Computed values

Q: What does r2SCAN+rVV10 give for HfPdS<sub>4</sub> (space group P2/m)?
A: The electron effective mass m* is 0.44 m_0.

Task: estimate the r2SCAN+rVV10 result for YSeH (space group P-6m2) (+1.2% uniaxial deformation along [11-20]).
Answer: calculated energy band gap 1.97 eV

Task: estimate the rVV10 result for InGe<sub>2</sub>SbTe<sub>5</sub> (space group P3m1).
Answer: density 6.065 g cm⁻³, average nearest-neighbor distance 3.011 angstrom, lattice constant a 4.344 angstrom, lattice parameter c 17.09 angstrom and average In-site bond length (6 nearest neighbors) 3.072 angstrom
In the lab, InGe2SbTe5 (trigonal, P-3m1) shows a density of 6.4356 g/cm³ (X-ray density from lattice parameters).

Q: What does rVV10 give for stannite-type Cu<sub>2</sub>CdGeTe<sub>4</sub> (at 4 GPa)?
A: The calculated energy band gap is 0.00 eV.

Task: estimate the DFT (PBEsol) result for Hf<sub>2</sub>Ti<sub>3</sub>N<sub>5</sub> (space group Immm) ((001) biaxial strain, ε = -0.8%).
Answer: calculated energy band gap 0.00 eV

Task: estimate the PET-MAD-S 1.6 (machine-learned potential) result for rock-salt PbSe (space group Fm-3m) (+1.6% uniaxial strain along [110], other dimensions held).
Answer: minimum optical phonon frequency ω<sub>min</sub> at the Γ point (imaginary modes negative) 27.43 cm-1

Task: estimate the DFT (PBEsol) result for HfTiS<sub>4</sub> (space group P-4m2).
Answer: calculated energy band gap 0.20 eV

Task: estimate the PBE+D3(BJ) result for MgZnCl<sub>4</sub> (space group P2/m).
Answer: volume 21.6 A^3/atom

Task: estimate the DFT (PBEsol) result for orthorhombic cesium tin bromide (space group Pnma).
Answer: enthalpy of formation -1.35 eV/atom

Task: estimate the PET-MAD-S 1.6 (machine-learned potential) result for BiIn<sub>3</sub>PAs<sub>3</sub> (space group Amm2).
Answer: enthalpy of formation -0.15 eV/atom

Q: What does rev-vdW-DF2 give for GaB<sub>5</sub>N<sub>6</sub> (space group P-62m) ((11-20) biaxial strain, ε = -0.8%)?
A: The hole effective mass (harmonic mean over directions) is 0.917 m_0, the strain energy is 1.521 meV per atom and the direction-averaged in-plane stress σ<sub>ip</sub> (positive for tension) is -2.958 GPa.

Q: What does DFT (PBE) give for Ga2Al2P3As (space group Cm)?
A: The d<sub>min</sub>(Ga–first shell) is 2.393 angstrom and the largest Ga–ligand distance in the first coordination shell is 2.468 angstrom.

Q: What does DFT (PBE) give for AlTaO<sub>4</sub> (aluminum tantalate) (space group Cmc2<sub>1</sub>)?
A: The lattice constant a is 3.629 angstrom, the unit-cell edge length b is 16.12 angstrom, the lattice parameter c is 5.025 angstrom, the density is 6.146 g cm⁻³, the average nearest-neighbor distance is 1.849 angstrom and the d<sub>min</sub>(O–first shell) is 1.801 angstrom.
In the lab, AlTaO4 (alumotantite, Pbcn) shows a density of 7.47 g/cm³.

Task: estimate the rigid-ion Morse (force field) result for CaZn2O3 (space group C2).
Answer: minimum optical phonon frequency ω<sub>min</sub> at the Γ point (imaginary modes negative) 101.6 cm-1

Q: What does DFT-LDA give for CsK<sub>3</sub> (space group Fm-3m) (remark: doubtful)?
A: The average electron speed at the Fermi level is 5.223 10⁵ m/s.

Q: What does DFT (PBEsol) give for Al3PAsSb (space group Cm) (+3% biaxial strain in the (001) plane) (remark: doubtful)?
A: The average ε<sub>∞</sub> is 10.51.

Q: What does DFT (PBE) give for SrFe<sub>2</sub>PbO<sub>6</sub> (space group P4/mmm) (at 8 GPa)?
A: The net magnetic moment μ is 0.66 μB/atom.

Q: What does PET-OMAD-S+D3(BJ) (machine-learned potential) give for Hf<sub>2</sub>TiS<sub>3</sub>Se<sub>3</sub> (space group P3m1) ((0001) biaxial strain, ε = +1.2%)?
A: The volume is 20.6 A^3/atom.

Task: estimate the WC result for Fe (iron) (space group Im-3m) ((001) biaxial strain, ε = +0.8%).
Answer: net magnetic moment μ 2.03 μB/atom
When unstrained Fe (α, bcc, Im-3m) is measured, the saturation moment per atom is 2.216 μB.

Task: estimate the DFT (PBE) result for Ba<sub>3</sub>TaZr<sub>2</sub>O<sub>9</sub> (space group P4/mmm).
Answer: volume 14.8 A^3/atom

Q: What does DFT (PBEsol) give for Al<sub>7</sub>N<sub>2</sub>P<sub>3</sub>As<sub>2</sub> (space group Imm2) (+2% uniaxial deformation along [001])?
A: The largest N–ligand distance in the first coordination shell is 2.036 angstrom and the average transverse strain is -0.637 %.

Q: What does DFT (PBEsol) give for HgBa2CoO4 (space group P4/mmm) (+1.5% uniaxial strain along [100])?
A: The electronic density of states near the Fermi level (within about 0.2 eV) is 0.361 states/eV per atom, the electron spin polarization in an energy window around E<sub>F</sub> is -53.71 %, the highest spin magnetic moment among all atomic sites is 1.629 Bohr magnetons, the strain energy is 1.137 meV per atom and the uniaxial stress (tension positive) is 1.513 GPa.

Q: What does WC give for Ta<sub>2</sub>Nb<sub>4</sub>C<sub>3</sub> (space group C2/m) (50% unlike-species pairs, C2/m ordering)?
A: The electronic density of states near the Fermi level (within about 0.2 eV) is 0.323 states/eV per atom.

Q: What does r2SCAN meta-GGA give for NaCrS<sub>2</sub> (sodium chromium disulfide) (space group P-3m1)?
A: The highest spin magnetic moment among all atomic sites is 2.866 Bohr magnetons.
Experimentally, NaCrS2 (R-3m) has an ordered moment of 2.48 μB (for Cr, powder neutron diffraction).

Task: estimate the r2SCAN meta-GGA result for YHg (space group Fm-3m).
Answer: electronic density of states near the Fermi level (within about 0.2 eV) 1.133 states/eV per atom, average electron speed at the Fermi level 4.239 10⁵ m/s and E − E(CsCl-type) 237.3 meV per atom

Task: estimate the DFT (PBE) result for SnSi<sub>2</sub>CGe<sub>2</sub> (space group Imm2) ((010) biaxial strain, ε = -1.2%).
Answer: largest C–ligand distance in the first coordination shell 1.890 angstrom and strain perpendicular to the (010) plane 0.564 %

Q: What does optB88-vdW give for Co<sub>3</sub>Au<sub>3</sub>Sn<sub>2</sub> (space group R3m) (at 2 GPa)?
A: The calculated energy band gap is 0.00 eV.

Q: What does PBEsol+D3(BJ) give for Cd<sub>4</sub>HgSe<sub>5</sub> (space group I-4m2)?
A: The elastic stiffness c13 is 52.05 GPa, the elastic stiffness c33 is 65.79 GPa, the elastic stiffness c44 is 19.74 GPa, the Voigt-Reuss-Hill Poisson ratio ν<sub>VRH</sub> is 0.392, the longitudinal sound velocity v<sub>l</sub> (polycrystalline) is 3.479 km/s and the polycrystalline shear wave velocity is 1.469 km/s.

Task: estimate the DFT-LDA result for Na<sub>2</sub>Bi<sub>2</sub>S<sub>3</sub>Se (space group Imm2) (-1.6% uniaxial deformation along [001]).
Answer: volume 22.8 A^3/atom

Task: estimate the DFT (PBEsol) result for Cu<sub>3</sub>In<sub>2</sub>GaO<sub>6</sub> (space group P-3m1).
Answer: density 6.349 g cm⁻³, average nearest-neighbor distance 1.905 angstrom, lattice constant a 3.196 angstrom, lattice parameter c 17.33 angstrom and average Ga-site bond length (6 nearest neighbors) 2.067 angstrom

Task: estimate the DFT (PBE) result for tetragonal BaTiO3 (space group P4mm).
Answer: density 5.735 g cm⁻³, average nearest-neighbor distance 2.093 angstrom, lattice constant a 3.996 angstrom, lattice parameter c 4.228 angstrom and average Ba-site bond length (4 nearest neighbors) 2.819 angstrom
Measurements on it find a density of 6 g/cm³ (perovskite, approximate) and a = 3.98, c = 4.018 Å (tetragonal).

Q: What does r2SCAN meta-GGA give for Ti<sub>5</sub>Ga<sub>4</sub> (space group P6<sub>3</sub>/mcm) ((0001) biaxial strain, ε = -0.8%)?
A: The lattice constant a is 7.760 angstrom, the lattice parameter c is 5.421 angstrom, the density is 6.088 g cm⁻³, the average nearest-neighbor distance is 2.629 angstrom, the d<sub>min</sub>(Ga–first shell) is 2.600 angstrom and the largest Ga–ligand distance in the first coordination shell is 2.802 angstrom.
Measurements on unstrained Ti5Ga4 (Ti5Ga4 type, P63/mcm) find a = 7.861, c = 5.452 Å.